Computed values

We ran r2SCAN+U on LaMn<sub>2</sub>O<sub>6</sub>Ra (No. 123) and found that its largest atom-resolved magnetic moment is 3.16 μ_B, its magnetization is 0.66 T, its absolute spin polarisation at the Fermi level is 100 % and its magnetic energy difference ΔE = E<sub>other</sub> − E<sub>FM</sub> (lowest-energy other order) is 38 meV per magnetic atom.

When N<sub>6</sub>NbSc<sub>5</sub> (No. 12) is calculated with r2SCAN meta-GGA, the density is 5.00 g/cm^3, the decomposition energy ΔE<sub>d</sub> (compound minus competing phases) is 23 meV per atom, the cohesive energy (E<sub>coh</sub>) is 6.65 eV atom⁻¹ and the N(E<sub>F</sub>) is 0.22 per eV per atom.

We ran r2SCAN meta-GGA on a (0001)-oriented BaCeN<sub>2</sub> surface (No. 194) and found that its E<sub>surf</sub> is 0.81 J m-2.

We ran Boltzmann equation in r2SCAN on scheelite-type barium molybdate (No. 88) and found that its off-diagonal share of the lattice thermal conductivity at 300 K from r2SCAN Boltzmann transport is 8.92 %, its lattice thermal conductivity anisotropy ratio κ<sub>max</sub>/κ<sub>min</sub> at 300 K (BTE, r2SCAN) is 1.24, its smallest principal value of the lattice thermal conductivity tensor at 300 K calculated with the r²SCAN functional is 2.23 W m-1 K-1, its ⟨Γ/ω⟩ (phonon BTE, r2SCAN, 300 K) is 2.36 % and its κ<sub>l</sub>,avg (300 K, phonon BTE, r2SCAN) is 2.58 W m-1 K-1.

We ran r2SCAN meta-GGA on AsC<sub>2</sub>Ho<sub>4</sub> (No. 63) and found that its average volume per atom is 19.8 A^3/atom.

We ran r2SCAN+U on GdNaO<sub>6</sub>Ti<sub>2</sub> (No. 31) and found that its modulus of rigidity is 91 GPa and its Young's modulus is 232 GPa.

When BiLuTe<sub>3</sub> (No. 160) is calculated with Boltzmann equation in r2SCAN+rVV10, the off-diagonal share of the lattice thermal conductivity at 300 K from r2SCAN Boltzmann transport is 2.20 %, the lattice thermal conductivity anisotropy ratio κ<sub>max</sub>/κ<sub>min</sub> at 300 K (BTE, r2SCAN) is 3.18, the κ<sub>lat</sub> along the lowest-conductivity axis (T = 300 K, r2SCAN+rVV10) is 0.899 W m-1 K-1, the mean relative phonon linewidth at 300 K (dispersion-corrected r2SCAN) is 1.5 % and the κ<sub>l</sub>,avg (300 K, phonon BTE, r2SCAN) is 2.21 W m-1 K-1.

We ran r2SCAN meta-GGA on 10H-silicon carbide (No. 156) and found that its largest eigenvalue of κ<sub>lat</sub> (r2SCAN, phonon BTE, T = 300 K) is 386.12 W m-1 K-1.

When Pt7CdSb2 (I4/mmm) is calculated with anisotropic Eliashberg theory in r2SCAN, the anisotropic Eliashberg T<sub>c</sub> (r2SCAN) is 0.0 K.

When BCaPt<sub>2</sub> (No. 180) is calculated with r2SCAN meta-GGA, the net magnetization is 0.00 Bohr magnetons per atom.

When a (100)-oriented CdDy<sub>2</sub>Te<sub>4</sub> surface (No. 227) is calculated with r2SCAN+rVV10 (remark: 4f levels left out), the ionization potential (IP) is 5.58 eV.

We ran Boltzmann equation in r2SCAN on Al<sub>2</sub>BeN<sub>4</sub>Si (No. 31) (temperature: 300) and found that its average lattice thermal conductivity at 300 K (r2SCAN) is 91.2 W m-1 K-1, its worst-direction phonon thermal conductivity k<sub>ph</sub> at 300 K (Boltzmann transport, r2SCAN) is 79.72 W m-1 K-1, its lattice thermal conductivity anisotropy ratio κ<sub>max</sub>/κ<sub>min</sub> at 300 K (BTE, r2SCAN) is 1.22, its r2SCAN average phonon linewidth-to-frequency ratio at 300 K is 0.3 % and its off-diagonal share of the lattice thermal conductivity at 300 K from r2SCAN Boltzmann transport is 0.26 %.

When KMgSb (No. 129) (gap: G0W0, wavelength: 532, height: 106) is calculated with r2SCAN with the gap of G₀W₀@r2SCAN, with independent particles, the maximum refractive index over all polarization directions at a wavelength of 532 nm is 2.99.

When a (10-11)-oriented Ca<sub>4</sub>O<sub>6</sub>Ru surface (No. 167) is calculated with r2SCAN meta-GGA, the E<sub>surf</sub> is 1.25 J m-2.

We ran HSE06 hybrid DFT on Mg3ZnSe4 (P-43m) and found that its E<sub>form</sub> is -1.27 eV atom⁻¹.

We ran DD-RSH-CAM with spin-orbit coupling on SbSe<sub>3</sub>Y (No. 11) and found that its calculated E<sub>gap</sub> is 1.40 eV.